According to r²SCAN, wurtzite GaN alloyed with Gd at 8.33% of the cation sites ((0001) film at +2% biaxial strain, one quasi-random Ga44Gd4N48 cell) (remark: not checked against measurements) has a low-frequency dielectric constant for E ⊥ c, clamped cell of 10.97 and a static dielectric tensor component ε33 at fixed strain of 12.14.
At the GGA-PBEsol level, wurtzite Al0.75Sc0.25N alloyed with Ga at 8.33% of the cation sites ((0001) film at 0% biaxial strain, one quasi-random Al32Sc12Ga4N48 cell) (remark: not checked against measurements) shows a low-frequency dielectric constant for E ⊥ c, clamped cell of 9.75 and a static dielectric tensor component ε33 at fixed strain of 12.76.
At the DFT-LDA level, wurtzite AlN with Ca on 8.33% of the cation sites and Hf on 8.33% of the cation sites ((0001) film at +3% biaxial strain, one quasi-random Al40Ca4Hf4N48 cell) (remark: not checked against measurements) shows a low-frequency dielectric constant for E ⊥ c, clamped cell of 9.61 and a static dielectric tensor component ε33 at fixed strain of 12.86.
At the HSE level, wurtzite AlN co-doped with Zn (4.17% of cation sites) and Ti (4.17% of cation sites) (stress-free, one quasi-random Al44Zn2Ti2N48 cell) shows a low-frequency dielectric constant for E ⊥ c, clamped cell of 8.16 and a static dielectric tensor component ε33 at fixed strain of 9.88.